{"formula": "low-density amorphous InGaZnO4 (5.53 g/cm³)", "case": "O atom (bonded to 1 Ga and 2 Zn; 2.55 Å from the defect) at interstitial H (charge -1; as H on metal; nearest metals Zn at 1.6 Å, Zn at 2.0 Å, Zn at 2.6 Å, Ga at 3.1 Å and Ga at 3.2 Å)", "xc": "DFT-r2SCAN", "remark": "not checked against measurements; a learned potential made the glass; usually not the lowest form at this charge; without the cell's charged background, about 0.2 eV higher per unit of positive charge; with the core hole its sign may differ", "initial-state O 1s core-level binding energy shift relative to the O average in the defect-free film [eV]": -0.97, "initial-state ΔBE(O 1s) vs. the same atom without the defect [eV]": -0.16}
{"formula": "α-cristobalite SiO2(101) with 4.9 single silanols per nm²", "case": "reaction O-HfCl3* + iPrOH → O-HfCl2(OiPr)* + HCl (co-reactant's ligand exchange; following O-H* + HfCl4 → O-HfCl3* + HCl; the grafted Hf is bonded to one O and one OH of the surface), 1.63 nm² cell", "xc": "r2SCAN+rVV10", "d(H–Cl) at the TS (bond formed) [Å]": 1.65, "d(Hf–O) at the TS (bond formed) [Å]": 2.04, "TS bond length of the O–H bond that is cleaved [Å]": 1.11, "TS bond length of the Hf–Cl bond that is cleaved [Å]": 3.69, "lower bound on the imaginary frequency of the transition state [cm⁻¹]": 53}